With r2SCAN, we obtain for tetragonal Ni₂EuGe₂ (I4/mmm) an imaginary part of the interband dielectric function at 3 eV of 11 and an imaginary part of the interband dielectric function at 5 eV of 8.1.
Calculations on orthorhombic Al₂Pd₈Mg (Immm) with r2SCAN yield an imaginary part of the interband dielectric function at 0.5 eV of 78, an imaginary part of the interband dielectric function at 0.75 eV of 65, an imaginary part of the interband dielectric function at 1 eV of 37, an imaginary part of the interband dielectric function at 1.25 eV of 27, an imaginary part of the interband dielectric function at 1.5 eV of 24 and an imaginary part of the interband dielectric function at 2 eV of 18.